First-principles data

cubic K6MgSi8 (space group No. 205) by HISS -> computed band gap by HISS 2.76 eV, computed excess of the least direct gap over the band gap by HISS 0.03 eV
tetragonal ordered Cs0.8Rb0.2Au (space group No. 87) by HISS -> computed band gap by HISS 2.50 eV, computed excess of the least direct gap over the band gap by HISS 0.00 eV